Compound & Symmetry & System & Theory & Remark & Result \\
\hline
gaseous RuO4 & - & 10 Pa in 100 Pa of N2 & unimolecular rate theory on CCSD(T)//PBE0-D3(BJ) & the same calculation in ωB97M-V missed its lab check on main-group rates; faster routes may be missing; the fastest channel needs a change of spin, so may be far slower & log10(k$_{max}$ / s⁻¹) for total one-step unimolecular decomposition at 100 °C, with k$_{max}$ an upper bound -35.6; log10(k$_{max}$ / s⁻¹) for total one-step unimolecular decomposition at 200 °C, with k$_{max}$ an upper bound -25.0; log10(k$_{max}$ / s⁻¹) for total one-step unimolecular decomposition at 300 °C, with k$_{max}$ an upper bound -18.3; log10(k$_{max}$ / s⁻¹) for total one-step unimolecular decomposition at 400 °C, with k$_{max}$ an upper bound -13.6 \\
amorphous HfO$_{2}$ surface with an OH density of 6.7 nm⁻² & - & FC6H4NH2 adsorbed, 1.19 nm² cell & r²SCAN+rVV10 & one patch of a glass that a learned potential made & Δμ$_{z}$ of the cell on adsorption, with z along the outward normal and positive meaning positive end outward 0.17 e Å; adsorption-energy ZPE correction 0.08 eV; harmonic adsorption entropy at 250 °C and 1 bar -197 J/(mol K) \\
gas-phase dissociative ionization e⁻ + CHCl=CHCl → CHClCCl + H⁺ + 2 e⁻ & - & parent molecule: (Z)-1,2-dichloroethylene & B2GP-PLYP-D3(BJ)//ωB97X-D3(BJ) & this method's mean absolute error is over its lab check's limit & thermodynamic threshold (T = 0 K) 18.18 eV \\
non-crystalline In–Ga–Zn oxide with [In]:[Ga]:[Zn] = 5:1:3 & - & O atom (bonded to 4 In; 3.70 Å from the defect) at interstitial H (charge -1; as H on metal; nearest metals In at 2.0 Å, In at 2.0 Å, Zn at 2.4 Å, Zn at 2.8 Å and In at 3.6 Å) & r2SCAN & not checked against measurements; a learned potential made the glass; usually not the lowest form at this charge; without the cell's charged background, about 0.2 eV higher per unit of positive charge; with the core hole its sign may differ & initial-state oxygen 1s core-electron binding energy minus its mean value in the film without defects -0.17 eV; initial-state ΔBE(O 1s) vs. the same atom without the defect 0.15 eV \\
Mg in place of one Al atom 4.0 Å below the Al-terminated Al3Ta(110) surface & - & - & RPBE on rescaled rev-vdW-DF2 geometries & the same calculation in rev-vdW-DF2 missed its lab check on pure metals & substitutional formation energy E$_{form}$ (Mg supplied by solid magnesium, Al removed to solid aluminum) 0.95 eV \\
unsupported 8-cation-layer ZrO$_{2}$ (001) slab cleaved from the tetragonal P42/nmc phase & - & indexed on a 3.6 × 3.6 × 5.2 Å cell, with 2 H2O taken up on each face per 26 Å² cell & r²SCAN on r²SCAN+rVV10 geometries & not checked against measurements & polymorph energy of the bulk from which the slab was cut, measured from the monoclinic (P21/c) bulk 79.8 meV per cation \\
O_i in a-In-Ga-Zn-O (In:Ga:Zn = 4:2:3) & - & mean over sites & HSE06 (relaxed in HSE06) & a learned potential made the glass; not checked against measurements, and a related check on crystals missed; the RPA puts such levels lower in energy & (-2/0) thermodynamic transition level below the conduction band edge 0.78 eV \\
gas-phase reaction ZnBr2 → ZnBr + Br & - & - & ωB97M-V//PBE0-D3(BJ) & - & bond dissociation enthalpy (BDE) at 298 K 365.8 kJ mol⁻¹; reaction Gibbs free energy at 298 K and 1 bar 325 kJ mol⁻¹; reaction Gibbs free energy at 500 K and 1 bar 296 kJ mol⁻¹; reaction Gibbs free energy at 700 K and 1 bar 268 kJ mol⁻¹ \\
Cu substituting for Si at the coincidence interface of tetragonal MoSi2(110) with Ti-terminated TiN(111) & - & one solute atom per 0.71 nm², matched at 4:9 surface cells, rotated by 0.1°, TiN strained by 0.9% and 0.6% & RPBE & the same calculation in r2SCAN missed its lab check; an idealized interface, with no sites tried inside the TiN; the conductor would break within itself first & change in ideal work of separation per segregant atom, Rice-Wang thermodynamic model, segregant on the TiN fracture surface (negative if embrittling) 0.08 eV \\
formation of [Ge(C$_{2}$H$_{3}$O$_{2}$)(OH)$_{4}$]⁻ and H$_{2}$O from [Ge(OH)$_{5}$]⁻ and C$_{2}$H$_{4}$O$_{2}$ in aqueous media & - & ligand, in any protonation state: acetate & LC-ωPBE-D3(BJ)/SMD//B3LYP-D4 with no outer waters & not checked against measurements, and ωB97M-V/SMD's mean absolute error on binding constants is 8.1 log units & logarithm of the equilibrium constant (log_10 K) at 25 °C 5.0 \\
the reaction Ru(EtCp)(dmpd)* → Ru(CH3C(CH)CHC(CH2)CH3)(EtCp)* + H* on Ru(0001) precovered with 7.5 NH per nm² & - & 1.59 nm² cell, dmpd: 2,4-dimethylpentadienyl & rev-vdW-DF2 & this method missed its lab check on clean surfaces' barriers; any barrier to entering the layer is left out & apparent activation energy relative to the gas-phase reactant -0.19 eV \\
a-Si$_{2}$N$_{2}$O with NH$_{2}$, OH and NH surface densities of 1.7, 3.4 and 3.4 nm⁻² & - & BCl3 adsorbed, 1.18 nm² cell & HSE06-D3(BJ)//r²SCAN+rVV10 & not checked against measurements; includes a surface proton's move; one patch of a glass that a learned potential made; the slab has a lower form & molecular adsorption energy (negative if bound) -1.69 eV \\
bare W(110) surface & - & tris(dimethylamino)silane adsorbed on a full inhibitor layer of butanethiol (bound by BuSH → C4H9* + S* + ½ H2; 2.7 per nm²), 1.48 nm² cell & r²SCAN+rVV10 & not checked against measurements & molecular adsorption energy (negative if bound) -0.87 eV \\
gaseous RhCp(CO)(NCMe) & - & name: (acetonitrile)(carbonyl)(cyclopentadienyl)rhodium & ωB97M-V//ωB97X-D3(BJ) & not checked against measurements & IE_v 6.27 eV; adiabatic IE 6.00 eV; adiabatic electron affinity EA_ad (anion undergoes rearrangement) 0.54 eV; vertical detachment energy of the isomerized anion 2.03 eV \\
the gas-phase dissociation SiMe3(CF3) → SiMe3 + CF3 & - & - & ωB97M-V//ωB97X-D3(BJ) & not checked against measurements & bond dissociation energy (BDE) at 0 K 4.15 eV \\
α-aluminum(III) oxide & R$\bar{3}$c, No. 167 & O-site S, neutral, 1e20 defects/cm³, 300 K, relaxation-time approximation & PBEsol (partly with r²SCAN force constants) + T-matrix and Boltzmann transport & the same calculation in r2SCAN missed its lab check & 50% accumulation frequency of the lattice thermal conductivity 4.3 THz; phonon mean free path (MFP) at which cumulative κ reaches 50% of the total 59 nm \\